DFT results

compound & symmetry & method & remark & result \\
\hline
Mn$_{2}$Sn & I4/mmm & HSE06 & doubtful: it relaxed to a cell whose proportions differ from the given one's by over 8% & c$_{13}$ 60.90 GPa; c$_{33}$ 82.09 GPa; c$_{44}$ 60.28 GPa; maximum local spin moment 4.032 μ_B; Voigt-Reuss-Hill Poisson ratio ν$_{VRH}$ 0.302 \\
RbCs$_{4}$AuP$_{2}$ & R$\bar{3}$m & PBEsol & - & c$_{13}$ 5.23 GPa; c$_{33}$ 46.39 GPa; c$_{44}$ 4.43 GPa; Voigt-Reuss-Hill Poisson ratio ν$_{VRH}$ 0.330; longitudinal sound speed in the polycrystalline material 2.316 km/s; isotropic aggregate V$_{S}$ 1.167 km/s \\
BaZrP2 & R-3m & PBEsol & - & c$_{13}$ 56.33 GPa; c$_{33}$ 153.3 GPa; c$_{44}$ 62.95 GPa; Voigt-Reuss-Hill Poisson ratio ν$_{VRH}$ 0.256; longitudinal sound speed in the polycrystalline material 5.190 km/s; isotropic aggregate V$_{S}$ 2.972 km/s \\